Simulation summary

LAK on r²SCAN geometries gives an O atom (bonded to 3 In and 1 Zn; 2.59 Å from the defect) at an O vacancy holding one H (charge -1; as H on metal; the missing O was bonded to 2 In and 2 Zn; nearest metals Zn at 1.6 Å, Zn at 2.2 Å, In at 2.3 Å, In at 2.6 Å and Zn at 3.1 Å) in amorphous InGaZnO4 (remark: such values missed their lab check; a learned potential made the glass; it may ionize in a larger cell; metals trap two of the electrons, and in HSE06 such forms are almost never as stable as charge +1; includes a lasting rearrangement of the glass; the sign means little, as η is near 1) a ¹⁷O quadrupole coupling C_Q (eQV_zz/h) of -2.76 MHz.